Simulation summary

- slab model of the orthorhombic Pca21 Hf₀.₅Zr₀.₅O₂ (111) surface (free-standing, 5 cation layers), spontaneous polarization along c, Hf and Zr on alternating atomic planes, 2 F⁻ per 45 Å² added at the positive surface with an equal number of O exchanged for F at the negative one: r²SCAN on r²SCAN+rVV10 geometries (remark: not checked against measurements) ΔE_bulk of the parent phase relative to the m-phase (P21/c) 54.6 meV per cation
- otherwise H-covered 4H-SiC(000-1), reaction SiH3* → SiH3(g) (desorption of a radical) at a surface C atom, adjacent C-H group, surface supercell of 0.98 nm²: r²SCAN+rVV10 length of the C-Si bond before it breaks 1.86 Å